crystal & symmetry & system & method & remark & result \\
\hline
Ca2CdAsBi & Cmc21 & (100) surface, 8.9 Å film & r²SCAN & - & EA 3.3 eV \\
Cr1 N5 Nb4 & I4/m & - & r2SCAN+rVV10 & - & mean density of states in a window of roughly ±0.2 eV centred on E$_F$ 0.367 states/eV per atom; DOS spin polarization near E$_F$ 20.82 %; maximum atom-resolved spin moment 2.527 μB \\
Sn2 Y1 Zn1 & - & (100)-oriented slab, approx. thickness 9 Å, In instead of the outermost Sn & r²SCAN & - & calculated band gap 0.0 eV \\
Au3 Hf2 Rh1 & P4mm & neutral vacancy on the Au sublattice (V$_{\mathrm{Au}}$) (next to 1 Au, 5 Hf and 4 Rh), 24-atom simulation cell & HSE & - & mean density of states in a window of roughly ±0.4 eV centred on E$_F$ 0.339 states/eV per atom \\
Ag1 Cl3 Mg1 & R-3 & neutral vacancy on the Cl sublattice (V$_{\mathrm{Cl}}$), 40-atom simulation cell & r²SCAN & - & avg. 1NN radial relaxation around the defect (+ outward, − inward) -0.286 Å; maximum displacement of a host atom from its unrelaxed position 1.655 Å \\
In4As3Sb & P-4m2 & Sn substituting for As (site 2 of 2), 1 in 12 & BLYP & doubtful & net spin magnetization integrated over the cell 0.479 μB; maximum atom-resolved spin moment 0.124 μB \\
Fe6 Ge6 Zr1 & P6/mmm & neutral vacancy on the Ge sublattice (V$_{\mathrm{Ge}}$) (site 2 of 3), 39-atom host supercell, chemical potentials taken from the elemental phases & optPBE-vdW & not the ground state; doubtful: it includes the strain energy of another functional's geometry & E$_f$ 1.1 eV \\
Fe3Co2 & I4/mmm & neutral Fe vacancy (next to 4 Co and 4 Fe), 25-atom cell & r²SCAN & - & avg. 1NN radial relaxation around the defect (+ outward, − inward) -0.045 Å; maximum displacement of a host atom from its unrelaxed position 0.068 Å \\